Formula & Space group & System & Method & Remark & Result \\
\hline
amorphous In-Zn-O with In:Zn = 1:1 & - & O atom (bonded to 2 In and 1 Zn; to 3 In and 1 Zn without the defect; 1.64 Å from the defect) at interstitial H (charge -1; as a hydroxyl; nearest metals In at 2.6 Å, Zn at 2.6 Å, In at 2.6 Å, In at 2.9 Å and Zn at 2.9 Å) & HSE06 on r2SCAN geometries & such values missed their lab check; a learned potential made the glass; metals trap two of the electrons, and in HSE06 such forms are almost never as stable as charge +1; includes a lasting rearrangement of the glass & ¹⁷O NMR quadrupolar coupling parameter C_Q 2.47 MHz \\
sapphire (aluminum(III) oxide) & - & silver interstitial defect (Ag_i), in its lowest form at each charge & r²SCAN & the same atoms are lower as another defect; not checked against measurements & relaxation volume ΔV_rel of the +1 charge state, Fermi energy at the valence band edge 18.9 Å3; charge-state +1 relaxation volume, Fermi level pinned to the conduction band edge 26.9 Å3; dE_f/dε_∥ ((001) biaxial strain, tension positive, charge state +1, E_F = E_VBM) -286 meV/%; strain derivative of the defect formation energy under uniaxial tension along [100], charge state +1, Fermi level at the VBM -101 meV/% \\
HfSiO4 & I41/amd & La on Hf's site next to La on Hf's site, charge 0, spin 1, about C1 symmetry, nucleus: Si with 4 O at 1.59 to 1.65 Å, 1.65 Å from the atom with the most spin & HSE06 & the defect's images may have set the spin's place; the isotropic part lacks core polarization & weakest principal silicon-29 hyperfine coupling 11.7 MHz; ²⁹Si A-tensor principal component of second-largest magnitude 12.9 MHz; largest-magnitude principal component of A(²⁹Si) 13.3 MHz \\
amorphous In-Ga-O with In:Ga = 2:1 & - & Ga atom (bonded to 5 O at 1.88 to 2.02 Å), defect-free, quenched sample 6 & LAK on r2SCAN geometries & such values missed their lab check; a learned potential made the glass & ⁷¹Ga NMR quadrupolar coupling parameter C_Q 8.4 MHz \\
MgCl2(10-14) slab & - & ligand transfer Cl* + Zn(CH3)2 → CH3* + ZnCl(CH3), which hands CH3 to a top Mg atom (originally bonded to 5 Cl), 1.56 nm² cell & r2SCAN+rVV10 & not checked against measurements & E_ads before reaction (negative = bound) -0.61 eV; reaction energy from the separated reactants to the separated products 1.09 eV \\
the gas-phase dissociation SiF3(iPr-amd) → SiF3 + iPr-amd & - & iPr-amd: N,N'-diisopropylacetamidinato & PBE0-D3(BJ)//ωB97X-D3(BJ) & not checked against measurements & BDE at 0 K 4.64 eV \\
4H-carborundum & - & chlorine–titanium defect pair (Cl_C–Ti_Si), 4H polytype, charge +1, spin 1, on the quasi-cubic site of C and the quasi-cubic site of Si, about Cs symmetry, nucleus: Si with 4 C at 1.87 to 1.90 Å, 4.8 Å from the atom with the most spin, mean of 2 alike & HSE06 & the ground state is unsure; the isotropic part lacks core polarization & isotropic hyperfine constant a(²⁹Si) -14.6 MHz; ²⁹Si anisotropic hyperfine parameter b (with A∥ = a + 2b) -0.77 MHz \\
OH-terminated α-cristobalite SiO2(101) with 4.9 single Si-OH groups per nm² & - & band of the O-H stretch of weakly hydrogen-bonded OH bonded to Si (4 modes per cell) at the reacting site before the step O-MoOCl3* + H2O → O-MoOCl2(OH)* + HCl (earlier: MoOCl4 binds at O-H and loses Cl as HCl), 1.6 nm² cell & PBEsol & - & ⟨d⟩ of the stretching bonds 0.977 angstrom \\
decomposition of Al(CH3O)I* to AlI* + CH3O* on D0₂₃-structured (I4/mmm) ZrAl3(110) with Al termination & - & - & r2SCAN+rVV10//rev-vdW-DF2 & this method puts whole depositions too far uphill & energy of reaction with all species adsorbed separately 0.24 eV \\
clean (001) surface of silicon with 2×1 periodicity & - & neutral S atom on Si's site, 2.36 nm² cell & RPBE//r2SCAN+rVV10 & r2SCAN+rVV10 missed its lab check; includes a rearrangement of the surface; the reference's carrier lies at the surface, so it depends on that one's depth & layer-9-to-layer-4 segregation energy, beneath-dimer-row position, negative values favour segregation -1.55 eV \\
an antiparallel bilayer of GaSe-type AlSe on HfSe2 in AbC BaaB stacking & - & sites lettered from the bottom, anions in capitals, strained to a common lattice & HSE06-D3(BJ) on r2SCAN+rVV10 geometries & not checked against measurements; sensitive to the layer spacing, which this method didn't relax & energy relative to AbC AccA stacking 14.71 meV per unit cell \\
bare (110) face of In0.5Ga0.5As & - & surface In atom (bonded to 2 As, and to 2 O of the adsorbate; 0.7 Å below the adsorbate-free surface's top heavy atom) beside intact adsorbed RuO4, coverage 0.69 per nm² & r2SCAN+rVV10 & the alloy is an ordered stand-in; a bond of the surface opens & minimum bond distance r_min(In–As) 2.55 angstrom; maximum bond distance r_max(In–As) 2.57 angstrom; length of the shortest indium–oxygen bond to the adsorbate 2.14 angstrom; max. In-O bond length (substrate-adsorbate) 2.32 angstrom \\
near-interface O vacancy in a-SiO2/β-Ga2O3(010) & - & 2.4 Å into the β-Ga2O3 from interface 1, at a site bonded to 4 Ga & HSE06 & one site in one model; a metastable level; this method missed its lab check; includes rebonding & vertical level above valence band of β-Ga2O3 (charge +1 to 0) 4.17 eV; lattice relaxation energy following the vertical +1 → 0 transition 1.24 eV; vertical level above valence band of β-Ga2O3 (charge 0 to +1) 1.51 eV; lattice relaxation energy following the vertical 0 → +1 transition 1.42 eV; offset ΔQ of the potential energy minima in the configuration coordinate diagram, +1/0 6.9 amu^½ Å \\
magnesium on the Al sublattice at the Σ3 (111)[1-10] symmetric tilt grain boundary in NiAl with the CsCl structure & - & 3.52 solute atoms per nm² & PBEsol + Landauer transport & the same calculation in r2SCAN missed its lab check on pure metals' clean boundaries; may not be converged & increase in resistance-area product over the clean boundary 0.239 fΩ m²; specific resistance (resistance × area) 0.919 fΩ m²; electron reflection coefficient R (mean) 49.9 %; G/A (Landauer) 0.5430 ×10¹⁵ S/m² \\
aluminium arsenide & F-43m & Al recoil, bonded to 4 As, 144-atom cell at 0 K, kicked about 3° off [111], 3° from pointing at a bonded neighbour, on a line that passes 0.1 Å from the As atom 2.5 Å ahead & r2SCAN molecular dynamics & - & maximum excursion d_max of the primary knock-on atom (PKA) following a recoil of 20.6 eV 3.31 angstrom; maximum excursion d_max of the primary knock-on atom (PKA) following a recoil of 22.6 eV 3.72 angstrom; maximum excursion d_max of the primary knock-on atom (PKA) following a recoil of 24.8 eV 5.28 angstrom \\
gas-phase reaction [InMeCl2]2 → 2 InMeCl2 & - & - & ωB97M-V//PBE0-D3(BJ) & - & Δ_rG (500 K, 1 bar) 36 kJ/mol; Δ_rG (700 K, 1 bar) -3 kJ/mol \\
MFM capacitor at V = 0 (film: Pca21 Hf0.5Zr0.5O2 (001), both electrodes: TiN (111) with Ti termination) & - & 8 cation planes thick, ordered alloy, rock-salt TiN strained to fit the film, abrupt single-domain model, polarization counted from cubic fluorite, with Ta in place of the metal of the electrode's first plane at its top interface, polarized toward the top interface & r2SCAN+rVV10 & not checked against measurements & out-of-plane zero-field polarization of the structure at the film center, relative to cubic fluorite 57.9 μC/cm2; electric displacement at the centre of the film 58.9 μC/cm2; out-of-plane strain ε_zz in the middle of the film (vs. bulk at the same in-plane lattice constants) -0.2 %; bulk-averaged out-of-plane polar cation–anion offset Δz_bulk 0.29 angstrom \\
free-standing (010) slab of polar orthorhombic (Pca21) HfO2 with 6 cation layers & - & polar axis c, with 2 NH3 taken up on each face per 26 Å² cell & HSE06 on r2SCAN+rVV10 geometries & not checked against measurements; the bare film is only metastable; sensitive to the arrangement of H & shift in bulk-based ionization potential from the bare-slab value (averaged over both surfaces) -3.41 eV \\
initial complex formed between MoOF4 and H2O2 in the gas phase before protolytic cleavage to MoO(OOH)F3 and HF & - & singlet & ωB97M-V//ωB97X-D3(BJ) & not checked against measurements & relative enthalpy at 298 K (vs. separated reactants) -60.4 kJ/mol \\
bare monoclinic ZrO2(-111) & - & surface O atom (bonded to H and 2 Zr; 0.1 Å above the adsorbate-free surface's top heavy atom) beside reacted H2Se (split into HSe (on Zr) and H (on O)), coverage 0.75 per nm² & r2SCAN+rVV10 & other products may be lower & internuclear distance of the oxygen-hydrogen bond 0.96 angstrom; minimum bond distance r_min(O–Zr) 2.17 angstrom; maximum bond distance r_max(O–Zr) 2.21 angstrom \\
atomic F adsorbed on Al-terminated Al3Ta(110) precovered with 9.3 C per nm² & - & 1.4 nm² cell & rev-vdW-DF2 & the surface itself rearranges; the layer rearranges into a lower form than its reference; the search may have missed a lower arrangement of the layer; may include a further rebuilding of the surface & smallest bond length between F of the adsorbate and Al of the surface 1.86 angstrom \\
cassiterite (tin(IV) oxide) & - & indium–antimony defect pair (In_Sn–Sb_Sn), charge +1, spin 1/2, about Cs symmetry, nucleus: Sn with 6 O at 2.07 to 2.08 Å, 3.7 Å from the atom with the most spin & PBEsol on HSE06 geometries & - & Voronoi atomic spin population ρ -0.001 electrons \\
hexagonal lanthanum sesquioxide & P-3m1 & aluminum–nitrogen defect pair (Al_La–N_O), charge +2, spin 1/2, on the O site with 4 La at a mean 2.39 Å, about C1 symmetry, nucleus: La with 6 O at 2.31 to 2.70 Å and 1 N at 2.65 Å, 2.65 Å from the atom with the most spin & PBEsol on HSE06 geometries & - & Voronoi atomic spin population ρ 0.004 electrons \\
wurtzite aluminium nitride & P6_3mc & iridium incorporated on the aluminum sublattice (Ir_Al), net spin 1 μB at charge -3 and 0 μB at charge -4 & HSE06 & an unsure charge correction; such values missed their lab check & luminescence band width at 0 K for capture of a hole by the defect with charge -4 0.42 eV \\